DFT results

Calculations on single Sr atom on Se-deficient freestanding monolayer 1T-HfSe2, one Se atom removed from the top surface (relaxed adsorption geometry, approach from above) with r2SCAN+rVV10 yield a QTAIM charge of Sr of 1.42 e, a nearest-neighbor Sr–Se distance of 3.10 Å and a nearest-neighbor Sr–Hf distance of 3.60 Å. Calculations on the magnesium-nitrogen pair (Mg_Hf–N_O) in HfO4Zr (space group Pc, #7) (polar orthorhombic phase, alternating Hf and Zr (001) planes, +3 charge state, 3-fold coordinated O site, C1 symmetry) with HSE06 at r2SCAN's lattice yield a mean N–O distance (defect N to 2 O neighbours) of 1.244 Å. With PBEsol ΔSCF on r2SCAN+rVV10 geometries, we obtain for a C atom (in C3H7O; bonded to 3 H and C; C-C 1.52 Å) of reacted iPrOH (split into C3H7O (on Si) and H (on N)) on bare β-Si3N4 (0001) surface (coverage = 0.67/nm2) (remark: its lab check passed, but had no case like this; the surface is metastable, as it has a lower form; other products may be lower) a C 1s binding energy (referenced to the vacuum level of the adsorbate-free surface, calibrated to one measured line) of 290.10 eV. With DFT-PBEsol, we obtain for palladium incorporated on the silicon sublattice in 4H-CSi (4H host, defect with net charge +2 on the hexagonal silicon lattice site) (remark: from a small supercell, whose images affect the defect strongly) a Pd-C bond length (4 nearest C atoms) of 2.01 Å and a longitudinal force constant ΦL(Pd–C) for the 4 C atoms nearest to Pd of 8.0 eV/Å². With DFT-r2SCAN, we obtain for the 60 In atoms in amorphous indium gallium zinc oxide with an atomic ratio of In:Ga:Zn = 10:1:1 (pristine, quenched model 5) (remark: not checked against measurements; a learned potential made the glass) a std dev of initial-state ΔBE(In 1s) over atomic sites of 0.29 eV, a minimum initial-state ΔBE(In 1s) referenced to the average BE of -0.58 eV and a maximum ΔEB(In 1s) (initial-state, relative to the atoms' mean) of 0.70 eV. Calculations on O on N's site with added H near the interface of pseudomorphic Al0.25Ga0.75N on GaN(0001) (3.4 Å into the Al0.25Ga0.75N from interface 1, the Ga face, (0001), of GaN against Al0.25Ga0.75N) with DFT-HSE06 (remark: one site in one model; its depth differs with its charge; not checked against measurements) yield a reaction energy ΔE of passivation by atom exchange with H2 molecules, for a Fermi level in the middle of the GaN band gap (ΔE < 0 if exothermic) of 1.11 eV. Calculations on interstitial H in ZrSiO4 (space group I41/amd) (charge 0, spin 1/2, about C1 symmetry, nucleus: O with 1 H at 0.99 Å, 1 Si at 1.69 Å and 2 Zr at 2.32 to 2.46 Å, 2.32 Å from the atom with the most spin) with DD-PBE0 on HSE06 geometries (remark: this charge is never the stable one) yield an isotropic hyperfine interaction with the oxygen-17 nucleus of 5.25 MHz, an A_dip(¹⁷O) (A∥ = A_iso + 2A_dip) of -0.95 MHz, an e²qQ/h for ¹⁷O of -5.87 MHz and an integrated spin magnetization in the atom's Voronoi volume of 0.027 electrons. Calculations on an O atom (bonded to 3 Ga; 3.29 Å from the defect) at interstitial H (charge -1; as H on metal; nearest metals Ga at 1.6 Å, Ga at 1.9 Å, Ga at 2.9 Å, Ga at 3.0 Å and Ga at 3.4 Å) in amorphous Ga2O3 with HSE06 on r2SCAN geometries (remark: such values missed their lab check; a learned potential made the glass; usually not the lowest form at this charge; includes a lasting rearrangement of the glass) yield a ¹⁷O quadrupolar coupling constant C_Q of 5.76 MHz. Calculations on an O atom (bonded to 2 In and 2 Ga at 1.90 to 2.22 Å) in amorphous In-Ga oxide (In:Ga = 2:1) (defect-free, quenched sample 8) with LAK on r2SCAN geometries (remark: such values missed their lab check; a learned potential made the glass) yield a ¹⁷O quadrupolar coupling constant C_Q of 2.39 MHz. Calculations on Ta migration by the vacancy mechanism in Nb2N (space group P-31m) (on Nb's site, paired with a vacancy of Nb) with RPBE on r2SCAN geometries (remark: the same calculation in r2SCAN missed its lab check) yield a Q at fixed vacancy concentration of 3.27 eV. With HSE06 ΔSCF on r2SCAN geometries, we obtain for a Ga atom (neighbours O at 1.77, 1.83, 1.86 and 1.88 Å; nearest metal Ga at 3.03 Å; 2.3 Å from the defect) at interstitial H (charge +1; as a hydroxyl; nearest metals Ga at 2.3 Å, Zn at 2.5 Å, In at 2.6 Å, Ga at 3.0 Å and In at 3.2 Å) in amorphous indium gallium zinc oxide with an atomic ratio of In:Ga:Zn = 2:3:1 (remark: not checked against measurements; a learned potential made the glass; without the cell's charged background, about 0.2 eV higher per unit of positive charge) a Ga 2p binding energy relative to the average for gallium in the defect-free film of 0.12 eV. With rev-vdW-DF2 on r2SCAN+rVV10 geometries, we obtain for the reaction Hf-O + H2S → Hf-SH + H-O of one molecule with one Hf-O bond in a-HfO2 (attack at the Hf of one HfO5 unit, 2.01 Å bond taken as typical, leaving O shared by 3 Hf at 104° and 137° to this bond) (remark: not checked against measurements; a learned potential made the glass; other bonds change too; the search is unsure in glasses with a metal) a reactant complex energy with respect to the isolated molecule and the empty glass of 4.60 eV.